crystal & case & functional & remark & result \\
\hline
a-In–Ga–Zn–O with cation ratio In:Ga:Zn = 4:1:1 & O atom (bonded to 4 In at 2.11 to 2.21 Å), undefected host, quenched structure no. 5 & r²SCAN with semicore states & such values missed their lab check; a learned potential made the glass & quadrupole coupling C_Q of ¹⁷O 2.19 MHz \\
a-InGaO (In:Ga = 1:2) & O atom (bonded to 2 In and 1 Ga at 1.81 to 2.08 Å), undefected host, quenched structure no. 3 & r²SCAN with semicore states & such values missed their lab check; a learned potential made the glass & quadrupole coupling C_Q of ¹⁷O 5.54 MHz \\
amorphous In-Ga oxide (In:Ga = 1:1) & O atom (bonded to 1 In and 2 Ga; 2.69 Å from the defect) at an O vacancy holding two H (charge 0; as two H on metals; the missing O was bonded to 2 In and 2 Ga; nearest metals Ga at 2.2 Å, Ga at 2.2 Å, In at 2.3 Å, In at 2.8 Å and In at 3.4 Å) & DFT-r2SCAN & such values missed their lab check; a learned potential made the glass & quadrupole coupling C_Q of ¹⁷O 6.00 MHz; field-gradient asymmetry η 0.62 \\
amorphous In-Zn oxide (In:Zn = 2:1) & O atom (bonded to 3 In and 1 Zn; 3.25 Å from the defect) at interstitial H (charge +1; as a hydroxyl; nearest metals Zn at 2.4 Å, In at 2.6 Å, In at 2.7 Å, In at 2.7 Å and Zn at 3.0 Å) & DFT-r2SCAN & such values missed their lab check; a learned potential made the glass; includes a lasting rearrangement of the glass & quadrupole coupling C_Q of ¹⁷O 1.72 MHz; field-gradient asymmetry η 0.71 \\
a-In–Ga–Zn–O with cation ratio In:Ga:Zn = 3:1:2 & O atom (bonded to 2 In, 1 Ga and 1 Zn; to 1 In, 1 Ga and 1 Zn without the defect; 2.54 Å from the defect) at an O vacancy holding two H (charge 0; as two H on metals; the missing O was bonded to 1 In and 2 Zn; nearest metals Zn at 2.0 Å, In at 2.0 Å, Zn at 2.3 Å, In at 3.2 Å and Ga at 3.5 Å) & LAK on r²SCAN geometries & such values missed their lab check; a learned potential made the glass & quadrupole coupling C_Q of ¹⁷O 3.46 MHz \\
a-In–Ga–Zn–O with cation ratio In:Ga:Zn = 2:3:1 & O atom (bonded to 2 Ga and 1 Zn; to 2 Ga without the defect; 2.48 Å from the defect) at an O vacancy with one H 4.2 Å away (charge -1; as H on metal; the missing O was bonded to 2 In and 2 Ga; the metals nearest to the vacant site are In at 1.6 Å, Zn at 1.8 Å, Ga at 1.9 Å, Ga at 3.1 Å and Ga at 3.6 Å) & HSE06 on r²SCAN geometries & such values missed their lab check; a learned potential made the glass; it may ionize in a larger cell; metals trap two of the electrons, and in HSE06 such forms are almost never as stable as charge +1 & quadrupole coupling C_Q of ¹⁷O 5.25 MHz \\
amorphous Ga-Zn oxide (Ga:Zn = 2:1) & O atom (bonded to 2 Ga and 1 Zn; 3.94 Å from the defect) at interstitial H (charge -1; as a hydroxyl; nearest metals Zn at 2.3 Å, Ga at 2.4 Å, Ga at 2.5 Å, Zn at 2.6 Å and Ga at 3.3 Å) & HSE06 on r²SCAN geometries & such values missed their lab check; a learned potential made the glass; it may ionize in a larger cell; metals trap two of the electrons & quadrupole coupling C_Q of ¹⁷O 6.63 MHz \\
a-GaZnO (Ga:Zn = 1:5) & O atom (bonded to 1 Ga and 2 Zn; 3.09 Å from the defect) at an O vacancy holding two H (charge +2; as one H on metal and a hydroxyl; the missing O was bonded to 4 Zn; nearest metals Zn at 1.9 Å, Zn at 2.0 Å, Zn at 2.4 Å, Zn at 2.7 Å and Zn at 3.5 Å) & DFT-r2SCAN & such values missed their lab check; a learned potential made the glass & quadrupole coupling C_Q of ¹⁷O 5.34 MHz; field-gradient asymmetry η 0.52 \\